Calculated properties

DFT-r2SCAN gives RhIrPdPt (R3m) a real relative permittivity (n² − k²) at 633 nm of -22 and an imaginary relative permittivity (2nk) at 633 nm of 28.

DFT-r2SCAN gives IrPdIn2 (P4/mmm) a mean Bader charge on iridium atoms of -1.00 e, a mean Bader charge on palladium atoms of -0.56 e and a mean Bader charge on indium atoms of 0.78 e.

r²SCAN+rVV10 predicts that K2Pa2PuSe6 (C2/m) has a formation energy per atom of -1.7 eV/atom.

DFT-r2SCAN predicts that AgH3F4 (R-3c) has an average atomic basin volume of silver from Bader analysis of 19.1 Å^3, an average atomic basin volume of hydrogen from Bader analysis of 0.9 Å^3 and an average atomic basin volume of fluorine from Bader analysis of 14.5 Å^3.